elementary step Ti(CH₃)* → Ti(CH₂)* + H* at the N/Ti-terminated (100) surface of TiN by optB88-vdW//rev-vdW-DF2 (remark: the same calculation in rev-vdW-DF2 missed its lab check; the program warned about an electronic state; the barrier may be too low, as DFT didn't follow the whole path; the top lies below the separated reactants or products) => forward barrier Ea,fwd, referenced to the adsorbed reactant 0.62 eV
dissociation of adsorbed N(CH₃)₂ into adsorbed CH₃NCH₂ and adsorbed H on the Ru/Si-terminated (110) surface of CsCl-type RuSi by r2SCAN+rVV10//rev-vdW-DF2 (remark: the same calculation in rev-vdW-DF2 missed its lab check) => forward barrier Ea,fwd, referenced to the adsorbed reactant 0.69 eV
decomposition of the NH adsorbate to H and N adatoms on ruthenium (101̄5) by rev-vdW-DF2 (remark: this method missed its lab check) => forward barrier Ea,fwd, referenced to the adsorbed reactant 1.06 eV
elementary step CH₃N(CH₃)CH₂CH₂NCH₃* → CH₃N(CH₃)CH₂CH₂NCH₂* + H* at the Ni/Si-terminated (111) surface of NiSi by optB88-vdW//rev-vdW-DF2 (remark: the same calculation in rev-vdW-DF2 missed its lab check) => forward barrier Ea,fwd, referenced to the adsorbed reactant 0.89 eV
elementary step CH₂CO* + * → CH₂C* + O* on Rh(211) by rev-vdW-DF2 (remark: this method missed its lab check) => forward barrier Ea,fwd, referenced to the adsorbed reactant 0.59 eV, Ea,app (from the gas-phase reactant) -1.52 eV
HI* → H* + I* on Al/Co-terminated CoAl(110) by RPBE//rev-vdW-DF2 (remark: the saddle is mainly another motion than the bond's breaking) => forward barrier Ea,fwd, referenced to the adsorbed reactant 0.06 eV, Ea,app (from the gas-phase reactant) -0.07 eV
SiFN(CH₃)₂* → N(CH₃)₂* + SiF* step on the Si-terminated IrSi(011) surface, indexed with b < a < c by optB88-vdW//rev-vdW-DF2 (remark: the same calculation in rev-vdW-DF2 missed its lab check) => forward barrier Ea,fwd, referenced to the adsorbed reactant 0.84 eV
breakdown of CH₃C(O)₂CC(CH₂)O already adsorbed on molybdenum (111) into CH₃C(O)O* and CH₂C(C)O* by RPBE//rev-vdW-DF2 => forward barrier Ea,fwd, referenced to the adsorbed reactant 0.38 eV
the reaction SiClI* → SiI* + Cl* on Si-terminated C49-TiSi2(021) (axes a < c < b) by r2SCAN+rVV10//rev-vdW-DF2 (remark: the same calculation in rev-vdW-DF2 missed its lab check; the saddle has no imaginary mode on a rigid slab; the surface itself rearranges) => forward barrier Ea,fwd, referenced to the adsorbed reactant 0.26 eV
the reaction CH2NH* → CH2* + NH* on Al-terminated θ-CuAl2(001) by rev-vdW-DF2 (remark: this method missed its lab check) => forward barrier Ea,fwd, referenced to the adsorbed reactant 1.45 eV, Ea,app (from the gas-phase reactant) -1.09 eV
*SiH₂F → *SiH₂ + *F on Mo₃Si(110) (Si-terminated) by RPBE//rev-vdW-DF2 => forward barrier Ea,fwd, referenced to the adsorbed reactant 0.43 eV
CHNH* dissociation to HCN* + H* over ε-TaN(101̄1) with N termination by optB88-vdW//rev-vdW-DF2 (remark: the same calculation in rev-vdW-DF2 missed its lab check) => forward barrier Ea,fwd, referenced to the adsorbed reactant 1.22 eV
*HN(CH₃)₂ → *N(CH₃)₂ + *H on NbSi₂(101̄2) (Si-terminated) by rev-vdW-DF2 (remark: this method missed its lab check) => forward barrier Ea,fwd, referenced to the adsorbed reactant 0.90 eV, Ea,app (from the gas-phase reactant) -0.27 eV
the reaction CH3Br* → CH3* + Br* on Al-terminated Al3Ti(110) by rev-vdW-DF2 (remark: this method missed its lab check) => forward barrier Ea,fwd, referenced to the adsorbed reactant 0.60 eV, Ea,app (from the gas-phase reactant) 0.23 eV
reaction Ir(acac)(CO)* → Ir(acac)* + CO* on Ir(211), acac: acetylacetonate by RPBE//rev-vdW-DF2 => forward barrier Ea,fwd, referenced to the adsorbed reactant 0.23 eV
splitting of surface-bound NH into adsorbed hydrogen and nitrogen atoms on Si-terminated TaSi₂(101̄2) by rev-vdW-DF2 (remark: this method missed its lab check; the surface itself rearranges) => forward barrier Ea,fwd, referenced to the adsorbed reactant 1.46 eV